compound  space group  case  lab value  functional  result
GeHKSi  C2/m  -  -  r2SCAN with independent particles and r2SCAN's gap  IPA optical dielectric constant 8.94; spread of the absorption onset energy E_onset between polarisations 0.11 eV
B₅H₉La₄O₁₀  C2  -  -  r2SCAN, on the structure from HSE06  electronic contribution to the dielectric constant (r2SCAN) 3.33
AgGaSeTe  Cc  -  -  r2SCAN+rVV10  E_form -0.40 eV per atom
GeN₂OSi  Cm  -  -  TASK  computed difference between the minimum direct gap and the fundamental gap with the TASK functional 0.00 eV
Bi₂S₄Sr  Pnma  temperature: 300  -  r2SCAN+rVV10  c-axis κ_lat at 300 K from first-principles Boltzmann transport (r²SCAN) 0.68 W/m-K
Br₄Ga₂I₃K  P1  -  -  r2SCAN+rVV10  volume 36.1 Å³/atom
KP₂  Cmcm  -  -  r2SCAN+rVV10  net magnetic moment μ 0.00 μB per atom
Re₄ScSi₂  Cmmm  -  -  r²SCAN  crystallographic density D_x 12.57 g cm⁻³; energy relative to the most stable decomposition products 98 meV per atom; cohesive energy (E_coh) 6.60 eV per atom; DOS at E_F 0.61 per eV per atom
CaSc4P4  I4/mmm  -  -  r²SCAN  volume 21.4 Å³/atom
BaAc2PtO5  P4/mbm  element: Ba  -  PBEsol, harmonic  PBEsol frequency of the lowest zone-center optical mode (imaginary given as negative) 53 cm-1; GGA-PBEsol frequency of the top Gamma-point phonon excluding the LO shift 673 cm-1; PBEsol frequency of the softest cell-doubling mode (negative values denote imaginary modes) 19 cm-1; most negative imaginary-mode wavenumber calculated with the PBEsol functional (0 if none) 0 cm-1; PBEsol highest phonon frequency ω_max 675 cm-1; average phonon frequency (PBEsol) 243 cm-1
Cl₆Sn₂Sr  P6̄2m  -  -  the Bethe-Salpeter equation (on r2SCAN's bands)  BSE binding energy of the lowest singlet exciton 0.246 eV; energy of the first bright exciton relative to the lowest singlet exciton 0.000 meV; total oscillator strength of the first bright excitonic transition 0.81 per nm³; oscillator strength of the first bright exciton along its strongest polarization direction 2.4 per nm³
AlB2-type holmium diboride  -  -  -  PBEsol, harmonic  PBEsol highest phonon frequency ω_max 684 cm-1; most negative imaginary-mode wavenumber calculated with the PBEsol functional (0 if none) 0 cm-1; PBEsol frequency of the lowest zone-center optical mode (imaginary given as negative) 344 cm-1
thallium bismuth disulfide  P6₃/mmc  -  -  r2SCAN+rVV10, averaged at 300 K  average hole effective mass 0.26 m_0
Cl₃CsLi₂  Pbcn  -  -  r2SCAN+rVV10  crystallographic density D_x 2.78 g cm⁻³; energy relative to the most stable decomposition products 1 meV per atom; cohesive energy (E_coh) 3.52 eV per atom
In₂NaZr  P4/mmm  -  -  PBE  volume 24.2 Å³/atom
AlLiSi₂Th₂  Imm2  -  -  r²SCAN  E_form -0.61 eV per atom
thallium hydroxide  Pnma  -  -  HSE06+D3  computed energy gap 2.54 eV
iridium tribromide  R3̄  -  IrBr3 (C2/m): formation enthalpy = -33.1 kcal/mol (298 K)  r2SCAN+rVV10  E_form -0.39 eV per atom
thorium monoselenide  Fm3̄m  -  superconducting temperature = 1.7 K  isotropic Eliashberg theory in PBEsol  isotropic Eliashberg T_c 0.0 K
K₂SnTe₅  I4/mcm  -  -  an independent-particle absorption spectrum (r2SCAN+rVV10, shifted to HSE06's gap)  birefringence at 589 nm 0.640; refractive index at a wavelength of 589 nm 2.72; computed absorption onset relative to the band gap 0.19 eV
GaTa₂V₃  P6₃/mmc  -  -  r²SCAN  net magnetic moment μ 0.00 μB per atom
Cs₂GePt  Cmcm  -  -  r2SCAN+rVV10, from the Fermi surface  average plasma frequency ω_p 1.38 eV
colquiriite-type CaF₆GaLi  -  -  -  r²SCAN  Tr(κ_L)/3 of the isotopically pure material at 300 K (BTE, r2SCAN functional) 3.98 W/m-K; 4ph scattering rate Γ_4ph normalised by the total rate for heat-carrying modes at 300 K (BTE with r2SCAN force constants) 7 %
IrRu  P6̄m2  -  -  PBEsol  minimum eigenvalue of the electron-phonon resistivity tensor ρ_e-ph at 300 K 7.65 uOhm cm; maximum-to-minimum directional resistivity ratio 1.08; ρ_ph(77 K) from Ziman's resistivity formula 1.01 uOhm cm; phonon-limited (1/ρ)(dρ/dT) at T = 300 K 0.37 % per K; Drude relaxation time at 300 K 9.2 fs; PBEsol plasma energy 8.15 eV